## SiO2/Si(110), Si dangling bond (backed by three Si, a centre of the Pb family) near the interface, 0.8 Å into the Si from interface 2
DFT (r2SCAN) results
remark: one site in one model; one charge is only metastable; the same calculation in HSE06 failed its lab check
transition level above valence band of Si (+1/0): -0.06 eV
transition level above valence band of Si (0/-1): 0.89 eV